gas-phase ion-pair formation e⁻ + TaCl3(OtBu) → TaCl2(OtBu)⁺ + Cl⁻ + e⁻ by PBE0-D3(BJ)//ωB97X-D3(BJ) (remark: not checked against measurements) -> E_th (thermochemical, 0 K) 7.41 eV
dissociative electron attachment to gas-phase Y(SiH3)Cl2 forming SiH3⁻ and YCl2 by ωB97M-V//ωB97X-D3(BJ) (remark: not checked against measurements) -> E_th (thermochemical, 0 K) 1.07 eV
gas-phase dissociative electron attachment e⁻ + Mg(iPr-amd)2 → Mg(iPr-amd)⁻ + iPr-amd, iPr-amd: N,N'-diisopropylacetamidinato by PBE0-D3(BJ)//ωB97X-D3(BJ) (remark: not checked against measurements) -> E_th (thermochemical, 0 K) 3.97 eV
gas-phase electron-impact dissociative ionization e + CHCl2Br → CCl2Br⁺ + H + 2e by r2SCAN-D4//ωB97X-D3(BJ) -> E_th (thermochemical, 0 K) 11.65 eV
gas-phase ionizing electron–CH2FCH2 collision yielding H + CH2FCH⁺ + 2e with the ion in a rearranged structure, parent molecule: 2-fluoroethyl radical by ωB97M-V//ωB97X-D3(BJ) (remark: not checked against measurements) -> E_th (thermochemical, 0 K) 11.45 eV
gas-phase ion-pair formation e⁻ + RhCp(CO)(PH3) → Rh(CO)(PH3)⁺ + Cp⁻ + e⁻ by ωB97M-V//ωB97X-D3(BJ) (remark: not checked against measurements; a ground state's spin is unsure) -> E_th (thermochemical, 0 K) 8.70 eV
the gas-phase dissociative electron attachment e⁻ + ZnCl(hmds) → Zn(hmds)⁻ + Cl, hmds: bis(trimethylsilyl)amido by B2GP-PLYP-D3(BJ)//ωB97X-D3(BJ) (remark: not checked against measurements) -> E_th (thermochemical, 0 K) 2.82 eV
gas-phase dissociative electron attachment e⁻ + GaMe3(C2H4) → GaMe3⁻ + C2H4 by CCSD(T)//ωB97X-D3(BJ) (remark: not checked against measurements) -> E_th (thermochemical, 0 K) 0.33 eV
cleavage of gaseous (TaF5)2 into the monomer anion TaF5⁻ and a neutral TaF5 monomer upon electron capture by B2GP-PLYP-D3(BJ)//ωB97X-D3(BJ) (remark: not checked against measurements) -> E_th (thermochemical, 0 K) 0.21 eV
gas-phase dissociative electron attachment e⁻ + BuPO3H2 → CH3CHCH2CH2P(O)(OH)2 + H⁻, parent molecule: butylphosphonic acid by PBE0-D3(BJ)//ωB97X-D3(BJ) (remark: not checked against measurements) -> E_th (thermochemical, 0 K) 3.42 eV
gas-phase dissociative electron attachment e⁻ + InMe(OH2) → InMe⁻ + H2O by PBE0-D3(BJ)//ωB97X-D3(BJ) (remark: not checked against measurements) -> E_th (thermochemical, 0 K) 0.00 eV
gas-phase dissociative electron attachment e⁻ + HfF(NMe2)2 → HfF(NMe2)⁻ + NMe2 by B2GP-PLYP-D3(BJ)//ωB97X-D3(BJ) (remark: not checked against measurements) -> E_th (thermochemical, 0 K) 3.55 eV